transition-state theory on HSE06-D3(BJ)//r2SCAN+rVV10 with a ωB97M-V cluster correction run on NH₂-terminated α-cristobalite SiO₂(101) at 4.9 NH₂ nm⁻², etch step (*O)3SiF + HF(g) + HF(g) → (*O)2SiF2 + *OH + HF(g) (HF breaking the Si-O back bond, with a second HF as the proton's relay), 1.63 nm² surface cell (remark: r2SCAN+rVV10 missed its lab check on barriers; the products lie above the transition state; the surface is metastable, as it has a lower form) finished: log10 of the rate constant of crossing the barrier in s⁻¹ (from the adsorbed state, 25 °C) = -11.3, log10 of the rate constant of crossing the barrier in s⁻¹ (from the adsorbed state, 250 °C) = -1.4, log10 of the rate constant of crossing the barrier in s⁻¹ (from the adsorbed state, 600 °C) = 3.9